Computed values

compound & symmetry & system & functional & vacuum work function [eV] \\
\hline
Pd4Te(010) & Fdd2, No. 43 & 9.9 Å film & PBEsol & 4.65 \\